According to HSE06@PBE, a (11-20)-oriented rhombohedral GaAlO<sub>3</sub> surface (space group R3c) (9.8 Å film) has an electron affinity of 4.43 eV.
According to DFT-HSE06, neutral antisite W on the Te sublattice (W<sub>Te</sub>) in a sheet of WTe<sub>2</sub> (36-atom cell) has an electron affinity of 3.85 eV.